Computed values

Calculations on PtSO₄ (Ibam, orthorhombic) with r2SCAN+rVV10 yield a cohesive energy with spin-orbit coupling of 4.33 eV/atom.
With r2SCAN meta-GGA, we obtain for K₂Pt(H₂O₂)(CN)₄ (C2/c, monoclinic) a cohesive energy with spin-orbit coupling of 4.80 eV/atom.
Calculations on LiOsWO₆ (P4₂nm, tetragonal) with r2SCAN meta-GGA yield a cohesive energy with spin-orbit coupling of 5.62 eV/atom.
With r2SCAN meta-GGA, we obtain for Ca2ScTaO6 (P21/c) a cohesive energy with spin-orbit coupling of 6.77 eV/atom.